Formula  Symmetry  Case  Theory  Mean NN distance [Å]  Slab thickness d between the centres of the outermost atoms [Å]  Shortest nearest-neighbor distance [Å]
Ta2ZrC3  Immm  (001) slab, 9.6 Å film  PBE  2.215  8.145  2.126